Calculated properties

crystal; symmetry; system; functional; result
high-temperature clinoenstatite (MgSiO3); C2/c; (001) surface, 5.0 Å film; PBEsol+D3(BJ); ionization energy 5.76 eV
MgAl3; Cmmm; neutral Al-on-Mg antisite, 32-atom cell, Mg-rich; PBEsol; defect formation energy -0.05 eV
PtTe; #166; atomically thin sheet, number of layers: 3; PBE+D3(BJ); "mean distance to the nearest neighbour 2.607 Å; height between the outermost atoms 17.06 Å; mean spacing of the layers 6.546 Å"
ordered ZrSi1.5Ge0.5; #6; -; PBE; density of states within about 0.4 eV of the Fermi level 0.257 states/eV per atom